DFT results

An iodine dopant on a tellurium site in SnSTe (I41md, No. 109) (1/8 substitution) was studied in HSE, where its N(E) within ~0.4 eV of EF equals 0.209 states/eV per atom.

Within HSE, the (11-20) surface plane of Pb2STe (R3m, No. 160) (film 12.8 angstroms in thickness) is found to have an ionization energy of 4.95 eV.

The (001) surface of LaAgCu (C2/m) (11.5 Å film) was studied in WC, where its WF equals 3.32 eV.

Co2Pt2Rh3 (Cm, No. 8) was studied in r²SCAN, where its N(E) within ~0.4 eV of EF equals 1.162 states/eV per atom, its electron spin polarization in an energy window around EF equals -23.96 % and its largest single-site spin moment (m_max) equals 2.163 μB.

The (11-20) surface plane of PdNi3 (R-3m, No. 166) (film 5.1 angstroms in thickness) was studied in vdW-DF2 (remark: doubtful: it includes the strain energy of another functional's geometry), where its surface formation energy equals 1.29 J m-2.

A manganese dopant on a copper site in Sr3Cu2Ga7 (C2/m, No. 12) (1/6 substitution) was studied in GGA-PBEsol, where its N(E) within ~0.4 eV of EF equals 0.416 states/eV per atom, its electron spin polarization in an energy window around EF equals -5.56 %, its M_tot per cell equals 3.625 μB and its largest single-site spin moment (m_max) equals 3.314 μB.

Within HISS, β-moly disilicide is found to have a computed largest gap near EF of 0.648 eV and a computed highest occupied to lowest unoccupied eigenvalue gap of 0.648 eV.

Hf5TaFe4 (P4/mmm, No. 123) was studied in PET-OMat-S (machine-learned potential), where its heat of formation equals -0.24 eV atom⁻¹.

Within vdW-DF-cx, a nickel dopant on a copper site in Pt7Cu (Fm-3m, No. 225) (1/4 substitution) (remark: doubtful) is found to have a M_tot per cell of 2.187 μB.

The (110) surface plane of Mg3La4Y (P4/mmm, No. 123) (film 13.6 angstroms in thickness) was studied in HSE (remark: doubtful: it includes the strain energy of another functional's geometry), where its surface formation energy equals 0.82 J m-2.

Within optPBE-vdW, the (100) surface plane of Pd8AgZn2 (C2/m, No. 12) (film 19.6 angstroms in thickness) is found to have a WF of 4.93 eV.

A (110) film of SnAu (roughly 15 Å in thickness, outermost Sn sites occupied by Bi) was studied in r²SCAN, where its N(E) within ~0.2 eV of EF equals 0.383 states/eV per atom.

The (100) surface of CaCo2Si2N (I4/mmm) (7.4 Å film) was studied in r²SCAN, where its surface formation energy equals 1.97 J m-2.

A sheet of Hf2SnSe6 (P-31m, No. 162) (layer count 3) was studied in r2SCAN+rVV10+SOC, where its cleaving energy equals 0.30 J m-2.

The (010) surface plane of Cs2PbZn2S4 (C2/m, No. 12) (film 4.0 angstroms in thickness) was studied in PBEsol+D3(BJ) (remark: doubtful: it includes the strain energy of another functional's geometry), where its surface formation energy equals 0.56 J m-2.

A neutral antimony-site vacancy in LiMnSb (P4/nmm, No. 129) (24-atom simulation cell, with respect to the elemental phases) was studied in HSE (remark: doubtful: it includes the strain energy of another functional's geometry), where its ΔEf equals 3.41 eV.

Within r²SCAN, Ni3Sn-type Ni3In is found to have a mass density of 9.495 g/cm³, an average distance from each atom to its closest neighbor of 2.520 Å, a cell length a of 5.297 Å, a lattice parameter c of 4.188 Å and a mean Ni–neighbor distance (12 nearest neighbors) of 2.612 Å. In the lab, Ni3In (P63/mmc) shows a = 5.32, c = 4.24 Å (Ni3Sn type).

Within HSE03, the (11-20) surface plane of Ca5ZnPb3 (P63/mcm, No. 193) (film 9.4 angstroms in thickness) is found to have a N(E) within ~0.2 eV of EF of 0.590 states/eV per atom.

The (100) surface of TaRuRhGa (I-4m2) (10.3 Å film) was studied in HSE (remark: doubtful: it includes the strain energy of another functional's geometry), where its surface formation energy equals 2.72 J m-2.

Within MACE-MPA-0 (machine-learned potential), Zr5C2N3 (I4/mmm) is found to have a V/N of 12.6 Å3/atom.

A gold dopant on an aluminum site in rhombohedral perovskite BiAlO3 (1/8 substitution) was studied in vdW-DF, where its M_tot per cell equals 2 μB and its largest single-site spin moment (m_max) equals 0.846 μB.

WTi2SiC4 (P3m1, No. 156) was studied in r2SCAN+rVV10+SOC (remark: doubtful: it includes the strain energy of another functional's geometry), where its heat of formation equals -0.06 eV atom⁻¹.

Within r²SCAN, a gallium dopant on a boron site in LaMn2BSi2 (P4/mmm, No. 123) (1/4 substitution) (remark: doubtful: the cells may be in different spin or electronic states, so their differences needn't come from the stated change) is found to have a N(E) within ~0.4 eV of EF of 0.392 states/eV per atom, an electron spin polarization in an energy window around EF of -20.76 %, a M_tot per cell of 21.85 μB and a largest single-site spin moment (m_max) of 3.013 μB.

Within r2SCAN+D3(BJ), Si substituting for Ga (site 5 of 6) in Ga6TeSe2S3 (P3m1) (5.56% Si) (remark: doubtful) is found to have a M_tot per cell of 0.250 μB and a largest single-site spin moment (m_max) of 0.016 μB.

A neutral niobium-site vacancy (site 2 of 3) in TiNb5Mo6 (Immm, No. 71) (24-atom simulation cell) was studied in r²SCAN, where its avg. 1NN radial relaxation around the defect (+ outward, − inward) equals -0.046 Å and its largest host-atom relaxation distance equals 0.051 Å.

Within r²SCAN, neutral antisite arsenic on the gallium sublattice (site 1 of 3) in InGaAsSb (Pmm2, No. 25) (24-atom simulation cell) is found to have an avg. 1NN radial relaxation around the defect (+ outward, − inward) of 0.107 Å and a largest host-atom relaxation distance of 0.145 Å.

The (110) surface of AuNiSb (F-43m) (4.2 Å film) was studied in r2SCAN+rVV10, where its surface formation energy equals 1.19 J m-2.

The (100) surface plane of beta-molybdenum digermanide (film 8.2 angstroms in thickness) was studied in r²SCAN, where its N(E) within ~0.2 eV of EF equals 0.595 states/eV per atom.

Y2Ru3Cu (R-3m, No. 166) was studied in r²SCAN, where its cell length a equals 5.250 Å and its lattice parameter c equals 13.06 Å.

Within GGA-PBEsol, Co3Si3Ge (Cm, No. 8) is found to have a heat of formation of -0.39 eV atom⁻¹.

Within optB86b-vdW, the (11-20) surface of MgCu2Se2 (R-3m) (7.8 Å film) is found to have an ionization energy of 5.12 eV.

Within r²SCAN, ScAl2Si2 (P-3m1) is found to have a V/N of 18.4 Å3/atom.